Computed values

## Sc3ZrN4 [Cmmm]
DFT-r2SCAN results
shear modulus: 175 GPa
Young's modulus: 417 GPa
Poisson ratio: 0.19
density: 5.08 g/cm³
hydrostatic bulk modulus: 226 GPa
universal anisotropy index: 0.00